Simulation summary

## SiH2I2 adsorbed on Si-terminated ZrSi2(021) (axes c < a < b)
rev-vdW-DF2 results
remark: some starts fell apart, so it may be short-lived
shortest bond from adsorbate I to surface Zr: 3.28 Å
I-Si bond length within the adsorbate: 2.49 Å
Si-H bond length within the adsorbate: 1.49 Å